Computed values

Zr₃S₅Se, sheet; GGA-PBE; ⟨dNN⟩ 2.577 Å; vertical distance between the top and bottom atoms 3.092 Å; cell length a 3.702 Å; cell parameter along the b axis 19.20 Å; ⟨d⟩ from the Zr site to its 6 NNs 2.593 Å
Sc₃InGa₂N₆ [P3m1], -3.6% (0001) biaxial strain, out-of-plane dimension fixed; r2SCAN meta-GGA; ⟨dNN⟩ 2.146 Å; minimum first-shell distance around Sc 2.169 Å; longest Sc–X distance (X = first-shell neighbor) 2.188 Å
ZrSnO₄ [Pnc2], at the lattice parameters of TiSnO₄; r2SCAN meta-GGA; ⟨dNN⟩ 1.979 Å; ⟨d⟩ from the Zr site to its 4 NNs 2.019 Å
CaMoO₃ [Cmcm], -4.5% (001) biaxial strain, out-of-plane dimension fixed; GGA-PBEsol; ⟨dNN⟩ 2.036 Å; minimum first-shell distance around Ca 2.284 Å; longest Ca–X distance (X = first-shell neighbor) 2.470 Å
NbP [Pnma], on the lattice of WP; GGA-PBEsol; ⟨dNN⟩ 2.426 Å; ⟨d⟩ from the Nb site to its 6 NNs 2.490 Å
Au2AgIn [Pmm2], +2.4% shear strain between [001] and [100]; GGA-PBEsol; ⟨dNN⟩ 2.855 Å; minimum first-shell distance around Ag 2.853 Å; longest Ag–X distance (X = first-shell neighbor) 2.960 Å
Ir2Cu [I4/mcm], +2% biaxial strain in the (001) plane, other dimensions held; GGA-PBEsol; ⟨dNN⟩ 2.409 Å; minimum first-shell distance around Ir 2.534 Å; longest Ir–X distance (X = first-shell neighbor) 2.860 Å
AgAu₂N [P4/mmm], +1% (001) biaxial strain, out-of-plane dimension fixed; GGA-PBEsol; ⟨dNN⟩ 2.127 Å; longest N–X distance (X = first-shell neighbor) 2.166 Å
PtRuGeSi [Pm], at the lattice parameters of PtNiGeSi; GGA-PBEsol; ⟨dNN⟩ 2.391 Å; ⟨d⟩ from the Ru site to its 10 NNs 2.590 Å
LaAlO₃ [I4/mcm], +1.5% [110]/[001] shear strain; r2SCAN meta-GGA; ⟨dNN⟩ 2.020 Å; minimum first-shell distance around Al 1.898 Å; longest Al–X distance (X = first-shell neighbor) 1.905 Å
TiSiO₄ [P2], -1.5% (001) biaxial strain, out-of-plane dimension fixed; GGA-PBEsol; ⟨dNN⟩ 1.676 Å; minimum first-shell distance around O 1.626 Å; longest O–X distance (X = first-shell neighbor) 1.812 Å
Ag2PbP2O7 [P-1], -3% uniaxial strain along [100], other dimensions held; GGA-PBEsol; ⟨dNN⟩ 1.727 Å; minimum first-shell distance around O 1.514 Å; longest O–X distance (X = first-shell neighbor) 1.636 Å